Simulation summary

With HSEsol, we obtain for vacancy-ordered double perovskite Cs2PdBr6 a magnetic moment of 0.00 Bohr magnetons per atom.